Calculated properties

cubic CaLaPdCu [F-43m], Ba<sub>La</sub> center, 1 in 8 | r2SCAN | lattice constant a 7.220 Å | mean distance from the doped site to its 8 nearest neighbours 3.295 Å | change in volume per atom 1.395 %
SC16 gallium arsenide, Ge<sub>As</sub> center, 1 in 16 | r2SCAN | lattice constant a 6.955 Å | mean distance from the doped site to its 4 nearest neighbours 2.463 Å | change in volume per atom -0.315 %
GeCu2O4 [Fddd] | r2SCAN | lattice constant a 7.879 Å | lattice constant b 7.879 Å | lattice constant c 9.772 Å
Ta<sub>2</sub>Pt<sub>4</sub>Ni<sub>3</sub>, (001) surface slab, about 8 Å thick (on the ordered crystal's own axes) | PBEsol | lattice constant a 3.825 Å | lattice constant b 8.664 Å | mean distance to the nearest neighbour 2.571 Å | height between the outermost atoms 6.435 Å
tetragonal TaSiC<sub>2</sub> [P-4m2], Zr<sub>Ta</sub> center, 1 in 8 | r2SCAN | lattice constant a 3.241 Å | lattice constant c 9.399 Å | mean distance from the doped site to its 4 nearest neighbours 2.172 Å | change in volume per atom 1.001 %
tetragonal Ni<sub>7</sub>GeSb<sub>2</sub>P<sub>2</sub> [I4/mmm], Al<sub>Ge</sub> center, 1 in 4 | r2SCAN | lattice constant a 3.569 Å | lattice constant c 27.21 Å | mean distance from the doped site to its 12 nearest neighbours 2.523 Å | change in volume per atom -0.098 %
triclinic Au<sub>13</sub>Cu<sub>2</sub> [P-1], In<sub>Au</sub> center (site 6 of 7), 1 in 26 | r2SCAN | lattice constant a 5.036 Å | lattice constant b 7.029 Å | lattice constant c 7.610 Å | mean distance from the doped site to its 12 nearest neighbours 2.896 Å | change in volume per atom 0.502 %
A15 Mo<sub>3</sub>Pt | r2SCAN | lattice constant a 4.990 Å | density 12.91 g/cm³ | mean distance to the nearest neighbour 2.569 Å | mean distance from Pt to its 12 nearest neighbours 2.789 Å [observed: a = 4.989 Å (A15)]
monoclinic SrHOI [C2/m] | r2SCAN | lattice constant a 12.16 Å | lattice constant b 4.410 Å | lattice constant c 7.543 Å
orthorhombic Sc<sub>3</sub>GeN [Cmcm] | r2SCAN | lattice constant a 3.368 Å | lattice constant b 11.45 Å | lattice constant c 8.673 Å
YSc2InN4 [C2/m], Ti substituting for Y, 1 in 4 | r2SCAN | lattice constant a 10.30 Å | lattice constant b 4.604 Å | lattice constant c 9.188 Å | mean distance from the doped site to its 6 nearest neighbours 2.184 Å | change in volume per atom -2.957 %
Ge3Si7 [I-4m2], Ga substituting for Ge (next to 4 Ge), 1 in 9 | r2SCAN | lattice constant a 3.882 Å | lattice constant c 27.74 Å | mean distance from the doped site to its 4 nearest neighbours 2.421 Å | change in volume per atom 0.065 %
Nb2NiAs [P21/m] | r2SCAN | lattice constant a 5.115 Å | lattice constant b 3.607 Å | lattice constant c 7.078 Å | density 8.637 g/cm³ | mean distance to the nearest neighbour 2.451 Å | β of the conventional cell 109.9 °
monoclinic Zr<sub>3</sub>Ir<sub>2</sub>NiZnAl<sub>2</sub> [Cm], Hf<sub>Zr</sub> center (site 1 of 2), 1 in 9 | r2SCAN | lattice constant a 7.156 Å | lattice constant b 12.25 Å | lattice constant c 3.423 Å | mean distance from the doped site to its 11 nearest neighbours 2.908 Å | change in volume per atom -0.223 %
ZrMo2B4 [C2/m], W substituting for Mo, 1 in 10 | r2SCAN | lattice constant a 4.543 Å | lattice constant b 13.92 Å | lattice constant c 3.132 Å | mean distance from the doped site to its 7 nearest neighbours 2.373 Å | change in volume per atom -0.004 %
B2 PtAl [Pm-3m] | r2SCAN | lattice constant a 3.066 Å | density 12.80 g/cm³ | mean distance to the nearest neighbour 2.655 Å | mean distance from Pt to its 8 nearest neighbours 2.655 Å [observed: PtAl (P213): density = 12.8 g/cm³ (X-ray)]
triclinic Rb<sub>2</sub>AgAsS<sub>4</sub> [P-1], Se<sub>S</sub> center (site 3 of 4), 1 in 16 | HSE06 | lattice constant a 6.847 Å | lattice constant b 7.146 Å | lattice constant c 11.28 Å | mean distance from the doped site to its 2 nearest neighbours 2.506 Å | change in volume per atom 0.909 %
CdHg5S6 [P1] | r²SCAN+D3(BJ) | lattice constant a 4.216 Å | lattice constant b 6.985 Å | lattice constant c 10.20 Å
tetragonal SnGe<sub>2</sub>As<sub>4</sub> [P-42m] | r2SCAN | lattice constant a 5.532 Å | lattice constant c 5.719 Å
PdSe<sub>6</sub>I<sub>2</sub>, atomically thin sheet | r²SCAN+D3(BJ) | lattice constant a 4.495 Å | lattice constant b 8.615 Å | height between the outermost atoms 4.271 Å
tetragonal MgAg<sub>5</sub>Zn [P4/mmm] | r2SCAN | lattice constant a 4.146 Å | lattice constant c 7.291 Å
hexagonal ZrNb<sub>3</sub>N<sub>4</sub> [P-6m2], B<sub>N</sub> center (next to 6 Nb), 1 in 16 | r2SCAN | lattice constant a 3.036 Å | lattice constant c 11.07 Å | mean distance from the doped site to its 6 nearest neighbours 2.231 Å | change in volume per atom 0.855 %
rhombohedral vanadium sesquioxide, Sb<sub>V</sub> center, 1 in 16 | r2SCAN | lattice constant a 5.049 Å | lattice constant c 13.92 Å | mean distance from the doped site to its 6 nearest neighbours 2.182 Å | change in volume per atom 2.402 %
PbSnSe3 [C2] | PBEsol | lattice constant a 5.489 Å | lattice constant b 10.07 Å | lattice constant c 5.512 Å | density 6.133 g/cm³ | mean distance to the nearest neighbour 2.769 Å | mean distance from Pb to its 7 nearest neighbours 3.191 Å
rhombohedral MgLa<sub>2</sub>SnO<sub>6</sub> [R-3] | HSE06 | lattice constant a 5.699 Å | lattice constant c 13.68 Å | density 6.691 g/cm³ | mean distance to the nearest neighbour 2.114 Å | shortest distance between two atoms 2.049 Å
TiPtS3Se [Cm] | r²SCAN+D3(BJ) | lattice constant a 12.62 Å | lattice constant b 3.496 Å | lattice constant c 5.859 Å | density 5.887 g/cm³ | mean distance to the nearest neighbour 2.375 Å | mean distance from Se to its 3 nearest neighbours 2.538 Å
hexagonal HfNb<sub>4</sub>C<sub>3</sub> [P6<sub>3</sub>/mmc] | r2SCAN | lattice constant a 3.152 Å | lattice constant c 25.54 Å
orthorhombic MgVO<sub>3</sub> [Cmcm] | HSE06 | lattice constant a 5.257 Å | lattice constant b 10.08 Å | lattice constant c 5.217 Å
monoclinic Ti<sub>2</sub>Cu<sub>3</sub>Ga [P2/m] | r2SCAN | lattice constant a 3.929 Å | lattice constant b 3.654 Å | lattice constant c 6.136 Å | density 7.086 g/cm³ | mean distance to the nearest neighbour 2.654 Å | mean distance from Ti to its 12 nearest neighbours 2.705 Å
tetragonal TaW<sub>4</sub>Mo<sub>5</sub> [P4/mmm] | r2SCAN | lattice constant a 3.172 Å | lattice constant c 15.85 Å | density 14.53 g/cm³ | mean distance to the nearest neighbour 2.736 Å | shortest distance between two atoms 2.724 Å
hexagonal barium aluminate [P6<sub>3</sub>22], S<sub>O</sub> center (5-fold site), 1 in 24 | r2SCAN | lattice constant a 5.245 Å | lattice constant c 9.140 Å | mean distance from the doped site to its 2 nearest neighbours 2.238 Å | change in volume per atom 4.396 %
Na2RuF6 (sodium ruthenium fluoride) [#162], substitutional Cd impurity at the Na site, 1 in 6 | r2SCAN | lattice constant a 5.439 Å | lattice constant c 4.608 Å | mean distance from the doped site to its 6 nearest neighbours 2.232 Å | change in volume per atom 0.352 %